AlMn2Os2 (I4/mmm, tetragonal) / r²SCAN / density 12.72 g/cm³ / cohesive energy 5.49 eV/atom / states at Fermi level 0.42 per eV per atom
Br2Cs4Pd (Cmmm, orthorhombic) / r2SCAN+rVV10 / density 3.54 g/cm³ / energy above competing phases 117 meV/atom / cohesive energy 2.57 eV/atom
Fe3SbTeTi2 (Fd-3m, cubic) / GGA-PBEsol / density 8.20 g/cm³ / states at Fermi level 0.67 per eV per atom
LuO3Sm (Cmcm, orthorhombic) / GGA-PBE / density 9.01 g/cm³ / energy above competing phases 83 meV/atom
InNdSb2 (C222_1, orthorhombic) / r2SCAN+rVV10 / density 7.35 g/cm³ / energy above competing phases 50 meV/atom / states at Fermi level 0.25 per eV per atom
Li2CaOsN4 (I-42m) / GGA-PBE / density 4.96 g/cm³ / energy above competing phases -26 meV/atom / cohesive energy 4.75 eV/atom
NaInZr2O6 (R-3) / r2SCAN+rVV10 / density 4.74 g/cm³ / energy above competing phases 195 meV/atom / cohesive energy 6.14 eV/atom
BrCs2F3Pd (Amm2, orthorhombic) / r2SCAN+rVV10 / density 4.86 g/cm³ / energy above competing phases -9 meV/atom / cohesive energy 3.61 eV/atom
Cs3Zr2Cl9 (C2/m), no spin / r2SCAN+rVV10 / density 3.61 g/cm³ / cohesive energy 4.18 eV/atom
MgAlSiN3 (P21) / r²SCAN / density 3.19 g/cm³ / energy above competing phases 1 meV/atom / cohesive energy 5.51 eV/atom
MnNbSi (P-62m, hexagonal) / r²SCAN / density 6.78 g/cm³ / energy above competing phases 11 meV/atom / cohesive energy 5.38 eV/atom / states at Fermi level 0.56 per eV per atom
NaLi2WO3F3 (P21/m) / r2SCAN+rVV10 / density 4.74 g/cm³ / energy above competing phases 38 meV/atom / cohesive energy 5.17 eV/atom
Ba2O6PdW (I4/mmm, tetragonal), NM calculation / r²SCAN / density 7.63 g/cm³ / cohesive energy 5.73 eV/atom
F4LaSr (P4/mmm, tetragonal) / r²SCAN / density 5.08 g/cm³ / energy above competing phases 120 meV/atom / cohesive energy 5.54 eV/atom / states at Fermi level 0.10 per eV per atom
SrBe2N2 (I4/mcm) / GGA-PBE / density 3.69 g/cm³ / energy above competing phases -112 meV/atom / cohesive energy 4.97 eV/atom
F6FeTl (R-3, rhombohedral) / r2SCAN+U / density 5.59 g/cm³